Relaxed structures from a DFT study of interstitial O near the interface of Al2SiO5 on GaN(0001)

They can include metastable forms and reference structures, such as a clean host or a free molecule. Learned potentials proposed many of the starting structures, and made any amorphous part.

A periodic cell (Al60Ga150H8N150O153Si30, charge +2, net moment 2 μB), relaxed in HSE06:
551
Lattice="11.037 11.47 0 -11.92 11.47 0 0.5053 -0.5656 23.5528" pbc="T T T"
N -1.216 7.837 0.049
N -10.497 10.149 0.043
N 0.988 10.152 0.037
N -8.336 12.387 0.017
N 0.025 13.156 0.05
N 0.442 1.675 0.062
N 2.681 3.938 0.068
N -3.43 5.562 0.108
N -4.28 8.611 0.053
N 7.226 8.612 0.054
N -2.102 10.869 0.082
N 9.361 10.878 0.082
N 3.132 12.39 0.051
N 2.244 15.444 0.096
N -3.838 17.014 0.063
N -1.645 19.322 0.07
N 1.961 6.949 0.176
Ga -3.473 12.203 0.496
Ga 7.997 12.192 0.518
Ga -6.542 12.971 0.49
Ga 4.925 12.973 0.524
Ga -4.357 15.196 0.529
Ga 3.18 19.013 0.531
Ga -0.849 2.988 0.639
Ga -1.637 6.003 0.638
Ga -4.815 6.832 0.639
Ga -5.66 9.848 0.566
Ga 5.862 9.872 0.559
Ga -8.674 10.549 0.592
Ga 2.816 10.564 0.62
Ga -1.248 14.491 0.633
Ga 7.097 15.211 0.569
Ga -7.418 15.976 0.585
Ga 4.048 15.998 0.598
Ga 0.97 16.78 0.635
Ga -2.038 17.479 0.613
Ga -5.18 18.287 0.616
Ga 3.928 7.613 0.716
Ga -2.606 9.094 0.721
Ga -11.829 11.379 0.719
Ga -0.356 11.442 0.719
Ga -9.684 13.608 0.683
Ga 1.798 13.679 0.699
Ga 0.137 19.81 0.658
Ga -2.986 20.555 0.728
Ga 1.325 5.002 0.79
Ga 0.3 8.6 0.834
N -3.893 3.741 2.529
N -7.872 7.567 2.53
N -5.642 9.887 2.529
N 5.835 9.882 2.527
N -3.453 12.159 2.475
N 8.019 12.158 2.491
N -6.531 12.919 2.47
N 4.945 12.916 2.496
N -4.33 15.21 2.499
N -0.803 2.987 2.584
N -1.661 6.04 2.586
N -4.769 6.816 2.591
N 3.643 7.568 2.604
N -2.536 9.098 2.634
N -8.73 10.62 2.551
N 2.751 10.614 2.571
N -11.835 11.383 2.633
N -0.348 11.378 2.632
N -9.635 13.661 2.604
N 1.842 13.665 2.62
N -1.239 14.452 2.58
N -7.422 15.97 2.55
N 4.059 15.974 2.563
N 0.979 16.771 2.584
N -2.099 17.512 2.566
N -5.203 18.276 2.572
N 0.112 19.809 2.588
N -2.982 20.571 2.64
N 1.412 5.262 2.651
N 0.54 8.346 2.657
Ga 2.769 3.965 3.244
Ga -3.459 5.526 3.196
Ga -6.549 6.295 3.181
Ga 4.973 6.26 3.223
Ga 1.885 7.053 3.249
Ga -4.342 8.599 3.214
Ga 7.152 8.593 3.208
Ga -7.409 9.341 3.179
Ga 4.088 9.373 3.234
Ga -10.483 10.118 3.237
Ga -2.138 10.902 3.23
Ga 9.343 10.897 3.233
Ga -5.211 11.66 3.169
Ga 6.266 11.661 3.184
Ga -8.278 12.388 3.197
Ga 3.195 12.408 3.212
Ga -3.015 13.94 3.17
Ga 8.452 13.936 3.185
Ga -6.085 14.693 3.16
Ga 5.377 14.704 3.178
Ga 2.299 15.476 3.204
Ga -0.781 16.24 3.213
Ga -3.87 16.99 3.18
Ga 1.436 18.538 3.235
Ga -1.65 19.288 3.233
Ga 0.517 1.7 3.25
Ga -0.381 4.754 3.269
Ga -1.254 7.804 3.289
Ga 1.009 10.157 3.294
Ga 0.077 13.185 3.256
N -2.56 2.464 5.133
N -3.438 5.526 5.146
N -6.539 6.294 5.135
N -7.41 9.353 5.139
N -5.201 11.654 5.127
N 6.272 11.651 5.137
N -2.998 13.934 5.123
N -6.087 14.701 5.115
N 5.385 14.701 5.129
N -3.874 16.995 5.133
N 0.533 1.698 5.189
N 2.746 3.984 5.175
N -0.347 4.757 5.188
N 4.949 6.283 5.154
N 1.866 7.061 5.177
N -1.22 7.827 5.206
N -4.325 8.597 5.159
N 7.151 8.593 5.154
N 4.069 9.356 5.17
N -10.493 10.125 5.181
N 0.987 10.126 5.212
N -2.115 10.89 5.169
N 9.359 10.891 5.171
N -8.29 12.402 5.15
N 3.183 12.4 5.163
N 0.091 13.166 5.195
N 2.296 15.46 5.156
N -0.779 16.23 5.155
N 1.424 18.536 5.177
N -1.655 19.3 5.175
Ga 0.091 -0.091 5.83
Ga 2.306 2.198 5.819
Ga -0.8 2.966 5.802
Ga -3.889 3.736 5.773
Ga 4.517 4.5 5.793
Ga 1.428 5.267 5.807
Ga -1.678 6.032 5.803
Ga -4.78 6.803 5.773
Ga 6.718 6.801 5.779
Ga -7.841 7.573 5.801
Ga 3.643 7.566 5.81
Ga 0.552 8.341 5.844
Ga -2.566 9.108 5.812
Ga 8.923 9.098 5.796
Ga -5.657 9.87 5.792
Ga 5.835 9.867 5.806
Ga -8.725 10.618 5.818
Ga -0.356 11.389 5.846
Ga -3.441 12.164 5.793
Ga 8.036 12.159 5.798
Ga -6.528 12.924 5.776
Ga 4.946 12.927 5.787
Ga 1.864 13.684 5.818
Ga -1.237 14.452 5.788
Ga -4.321 15.207 5.763
Ga 4.063 15.983 5.776
Ga 0.987 16.746 5.795
Ga -2.102 17.508 5.775
Ga 0.112 19.814 5.826
Ga 2.756 10.628 5.85
N -0.787 2.97 7.74
N -3.883 3.731 7.72
N 4.504 4.508 7.733
N 1.431 5.272 7.742
N -1.656 6.036 7.731
N -4.778 6.799 7.718
N 6.707 6.798 7.721
N -7.835 7.571 7.744
N 3.642 7.56 7.744
N 8.927 9.093 7.745
N -5.657 9.869 7.743
N 5.825 9.867 7.749
N -3.421 12.159 7.739
N 8.049 12.157 7.741
N -6.534 12.933 7.719
N 4.935 12.931 7.727
N -1.224 14.449 7.734
N -4.316 15.205 7.712
N 4.059 15.984 7.723
N 0.993 16.749 7.738
N -2.089 17.511 7.714
N 0.085 -0.095 7.789
N 2.302 2.2 7.777
N 0.566 8.355 7.785
N -2.552 9.096 7.754
N -8.73 10.619 7.778
N 2.747 10.614 7.8
N -0.355 11.376 7.799
N 1.861 13.675 7.781
N 0.125 19.832 7.774
Ga -3.439 5.531 8.313
Ga -5.201 11.665 8.341
Ga 6.27 11.667 8.348
Ga -3.864 17.003 8.307
Ga 0.522 1.693 8.394
Ga -2.55 2.471 8.376
Ga 2.748 3.999 8.388
Ga -0.334 4.753 8.357
Ga -6.54 6.283 8.399
Ga 4.948 6.281 8.399
Ga 1.887 7.053 8.393
Ga -1.21 7.822 8.367
Ga -4.329 8.579 8.362
Ga 7.155 8.581 8.368
Ga -7.415 9.334 8.434
Ga 4.071 9.323 8.436
Ga -2.13 10.869 8.429
Ga 9.345 10.867 8.419
Ga -8.275 12.394 8.403
Ga 3.197 12.396 8.418
Ga 0.08 13.171 8.396
Ga -2.983 13.946 8.372
Ga -6.089 14.715 8.359
Ga 5.374 14.718 8.364
Ga 2.309 15.479 8.39
Ga -0.768 16.233 8.354
Ga 1.445 18.533 8.386
Ga -1.645 19.296 8.36
Ga -10.487 10.141 8.466
Ga 0.987 10.137 8.479
N -3.414 5.542 10.232
N -3.839 17.017 10.23
N -2.533 2.487 10.33
N -0.321 4.744 10.298
N 1.894 7.043 10.318
N -1.172 7.803 10.297
N -4.335 8.564 10.297
N 7.142 8.567 10.304
N -5.197 11.691 10.263
N 6.263 11.696 10.264
N -2.966 13.962 10.331
N -6.091 14.735 10.3
N 5.368 14.734 10.307
N -0.749 16.229 10.301
N 1.455 18.531 10.316
N -1.606 19.286 10.295
N 0.509 1.69 10.354
N 2.735 4 10.35
N -6.544 6.26 10.354
N 4.945 6.258 10.35
N -7.415 9.312 10.395
N 4.072 9.285 10.384
N -2.16 10.854 10.403
N 9.305 10.857 10.394
N -8.266 12.396 10.364
N 3.196 12.383 10.382
N 0.063 13.164 10.355
N 2.3 15.478 10.354
N -10.492 10.181 10.473
N 0.977 10.164 10.485
Ga -1.655 6.029 10.844
Ga -2.083 17.514 10.847
Ga 2.295 2.198 10.877
Ga -3.885 3.787 10.851
Ga 1.418 5.288 10.944
Ga -4.765 6.775 10.885
Ga 6.725 6.774 10.886
Ga 0.58 8.314 10.934
Ga -5.63 9.881 10.89
Ga 5.843 9.883 10.903
Ga -6.498 12.936 10.92
Ga 4.961 12.936 10.94
Ga 1.847 13.679 10.88
Ga -4.312 15.268 10.856
Ga 0.995 16.778 10.947
Ga 0.146 19.804 10.938
Ga -0.781 2.995 10.971
Ga 4.502 4.504 11.008
Ga -2.567 9.013 10.996
Ga 8.912 9.018 10.995
Ga -0.427 11.409 11.046
Ga 11.043 11.402 11.028
Ga -3.468 12.182 10.951
Ga 7.992 12.182 10.954
Ga -1.215 14.482 10.973
Ga 4.057 15.978 11.041
Ga -7.841 7.525 11.105
Ga 3.636 7.505 11.108
Ga -8.664 10.617 11.119
Ga 2.816 10.585 11.103
H -2.442 8.645 12.479
H -2.892 20.112 12.477
O -5.468 10.303 12.608
O 6.019 10.378 12.604
O 2.272 2.043 12.744
O -3.919 3.821 12.695
O -1.708 5.646 12.68
O -4.649 6.399 12.669
O 0.963 8.158 12.74
O 1.792 13.581 12.737
O -4.315 15.3 12.707
O -2.113 17.151 12.692
O -5.062 17.867 12.669
O 0.56 19.73 12.738
O 1.132 5.43 12.833
O -3.546 12.538 12.82
O 7.905 12.56 12.819
O -6.416 13.278 12.785
O 5.011 13.293 12.798
O 0.756 16.958 12.845
O -0.389 0.36 12.874
O -0.366 3.128 12.875
O 4.179 4.144 12.862
O 3.548 7.003 12.876
O 3.302 10.413 12.865
O -8.198 10.673 12.905
O -0.811 11.852 12.901
O -0.805 14.647 12.874
O 3.716 15.64 12.914
O 3.141 18.572 12.887
Al -4.762 13.725 13.403
Al 6.669 13.727 13.417
Al 0.63 1.745 13.495
Al -0.381 4.8 13.481
Al -3.304 5.418 13.489
Al 0.182 13.269 13.509
Al -8.007 13.71 13.542
Al -0.758 16.324 13.474
Al -3.703 16.911 13.508
Al 3.419 13.714 13.595
Al 2.119 6.604 13.747
Al 1.737 18.136 13.786
Al -2.391 11.644 13.877
Al 9.074 11.658 13.851
O -3.306 10.075 13.997
O 8.159 10.097 13.988
Si -4.993 10.053 14.083
Si 6.476 10.092 14.083
Si 0.573 8.792 14.17
Si 0.147 20.327 14.18
Al -5.124 7.032 14.275
Al 6.371 7.063 14.259
Si 4.293 4.771 14.384
O 1.35 10.172 14.438
Si 2.876 10.788 14.352
Si -8.596 10.88 14.434
Si 3.841 16.231 14.447
O -0.958 8.818 14.494
O -10.094 10.217 14.511
O -1.396 20.379 14.452
O -3.349 7.023 14.597
O -5.51 8.638 14.638
O 5.952 8.665 14.588
O 2.995 12.355 14.608
O -3.777 18.521 14.594
O 5.512 5.662 14.815
Al -2.629 8.609 14.837
Al 8.866 8.642 14.817
O -8.37 12.465 14.777
O 5.127 17.059 14.843
O -2.733 4.482 14.863
O -3.144 15.994 14.909
O 2.866 5.337 15.016
O 0.743 19.026 15.049
O 0.842 1.62 15.142
O 1.189 7.509 15.054
O -4.668 13.843 15.076
O 6.67 13.878 15.09
O -7.681 14.715 15.055
O 3.642 14.719 15.128
O 2.525 16.995 15.103
O -5.387 11.159 15.152
O 6.082 11.192 15.167
O 0.352 13.245 15.184
O -0.695 16.754 15.242
O -0.326 5.243 15.254
O 9.253 12.248 15.425
O -2.14 12.192 15.461
O 3.582 10.3 15.812
O -7.883 10.324 15.855
Si -1.767 4.789 16.042
Si -2.099 16.265 16.03
Al 0.092 6.733 16.369
O -2.829 9.201 16.416
O 8.604 9.205 16.396
Al -0.318 18.288 16.407
Al 0.647 12.328 16.549
Al -8 13.644 16.498
Al -6.223 11.007 16.647
Al 5.184 11.098 16.627
Si -5.117 13.901 16.561
Si 6.249 13.907 16.585
Al 1.184 1.141 16.709
Al 2.514 4.679 16.76
O -6.418 12.9 16.823
O 4.873 13.004 16.836
Al 3.203 13.911 16.754
O -1.806 6.165 16.945
O 0.771 10.614 16.854
O -1.76 14.89 16.871
O 1.413 3.316 17.035
O -1.514 3.479 16.971
O -10.654 10.805 16.988
Al 8.989 12.615 17.021
Al -2.351 12.803 17.004
O 1.359 15.014 16.994
Al 2.349 16.56 16.972
O -2.149 17.624 16.965
O 1.521 6.071 17.243
O -5.384 15.338 17.176
Al 2.685 10.677 17.346
O -9.073 12.538 17.346
O 2.268 12.479 17.282
O 6.209 15.344 17.264
O -0.71 19.754 17.274
O -0.214 8.114 17.391
Al -8.788 10.71 17.409
O 1.021 17.698 17.417
O 4.07 6.84 17.535
O 3.886 3.773 17.558
O 7.324 13.038 17.552
O -4.024 13.144 17.556
O -4.787 6.811 17.742
Al -0.174 14.739 17.72
O 3.596 15.399 17.73
O 3.44 18.113 17.718
O 6.799 6.798 17.799
Si 8.139 9.639 17.818
Si -3.291 9.695 17.823
O -4.903 10.124 17.766
O 6.537 10.082 17.758
Al -0.047 3.237 17.893
Si 0.451 9.427 17.927
O -0.592 12.872 17.878
Si -0.019 21.001 17.928
O -0.295 1.402 17.953
Al 2.499 7.326 18.076
O 2.09 9.071 18.071
Al -3.066 6.768 18.213
O -9.44 9.109 18.166
O -7.215 10.797 18.208
O 4.233 10.815 18.192
O 8.914 11.133 18.216
O -2.5 11.17 18.215
Al -3.41 18.209 18.245
Al 1.956 18.846 18.45
Si -6.169 6.915 18.543
Si 5.373 6.955 18.498
Al -6.494 15.52 18.496
Al 5.131 15.567 18.603
O 8.517 8.441 18.835
O -3.009 8.456 18.829
Al -6.005 10.069 19.227
Al 5.457 10.093 19.218
O -0.162 10.182 19.184
Al -1.122 11.595 19.241
O -0.56 15.547 19.213
O -0.691 21.647 19.218
O -2.716 5.372 19.305
O -6.504 8.319 19.306
Al 10.277 11.579 19.276
O -3.028 16.788 19.277
O -0.257 4.1 19.385
O 5.052 8.32 19.384
Al -4.386 13.232 19.393
Al 7.031 13.187 19.39
O 5.292 5.57 19.466
O -2.747 14.025 19.522
O -2.425 2.592 19.558
O -5.764 14.302 19.598
O 4.942 17.066 19.561
O 2.054 6.924 19.677
O 5.708 14.281 19.664
Si -2.122 15.562 19.687
Si -1.866 4.14 19.787
O 6.638 11.519 19.939
O -4.805 11.561 19.964
O 1.618 18.463 20.055
O -0.848 0.905 20.91
O -1.216 12.355 20.889
Si 2.505 6.315 21.012
O -6.122 10.04 21.085
O 5.297 10.081 21.116
O 2.295 4.74 21.216
O 1.357 2.592 21.316
O 0.167 6.014 21.314
O -2.134 7.328 21.331
O 2.887 8.95 21.315
O -10.211 11.118 21.315
O 1.323 11.087 21.323
O -4.291 13.466 21.334
O 0.98 14.039 21.314
O -1.787 15.298 21.318
O 1.881 16.203 21.309
O -2.537 18.783 21.321
O -1.515 3.844 21.407
Al 5.672 5.863 21.443
O 4.031 6.644 21.422
O -5.149 7.494 21.361
O 6.345 7.48 21.378
Al 4.622 8.439 21.445
O -8.558 9.083 21.366
O -3.446 9.863 21.362
O 7.99 9.861 21.359
O 7.129 13.35 21.386
O 4.135 14.031 21.448
O -7.348 14.157 21.394
Al -2.13 2.128 21.543
Al 0.354 4.239 21.465
Al -5.831 5.871 21.513
Al -6.885 8.445 21.514
O 0.218 8.638 21.45
Si -4.724 10.818 21.48
Si 6.721 10.831 21.49
Al -2.49 13.617 21.5
Si -5.708 14.422 21.477
Si 5.75 14.378 21.541
O 6.216 15.92 21.517
O -5.228 15.957 21.47
O -0.144 17.512 21.481
Si 1.953 17.835 21.493
O 3.59 18.158 21.508
O -0.219 20.131 21.469
Al 0.027 15.709 21.568
Al 7.923 8.145 21.706
Al -3.59 8.153 21.709
Al 0.399 12.462 21.746
Al 0.781 1.001 21.76
Al 2.996 3.213 21.771
Si -0.636 7.309 21.82
Si -9.972 9.609 21.82
Si 1.511 9.57 21.795
Al 2.596 14.682 21.805
Si -1.047 18.796 21.868
H -2.953 4.998 22.643
H -1.599 10.232 22.617
H 9.869 10.235 22.618
H -7.885 11.809 22.552
H 3.597 11.836 22.585
H -3.356 16.465 22.598
O 1.983 6.866 22.686
N -4.748 11.14 23.255
N 6.716 11.132 23.277
N -2.057 1.928 23.44
N -2.463 13.399 23.407
N -5.629 14.171 23.4
N 5.846 14.165 23.445
N 1.861 18.002 23.372
N 0.186 4.191 23.486
N -6.022 5.719 23.536
N 5.484 5.705 23.509
N -6.864 8.745 23.491
N 4.617 8.739 23.479
N -0.227 15.65 23.515
